Simulation summary

compound, space group, case, method, result
h-BN, P63/mmc, "B on N's site next to interstitial H, at the measured lattice, charge -1, Cs symmetry", r2SCAN meta-GGA, defect bond length d_B-H (shortest) 1.210 Å; net spin magnetic moment 0 μB
wurtzite AlN, P63mc, "B on Al's site next to interstitial H, charge -1, Cs symmetry", r2SCAN meta-GGA, d(B–H) at the defect 1.215 Å; net spin magnetic moment 0 μB